Q: What does r2SCAN-D4//ωB97X-D3(BJ) give for the gas-phase dissociation B(O)Me → BMe + O (remark: not checked against measurements)?
A: The D_0 is 9.45 eV.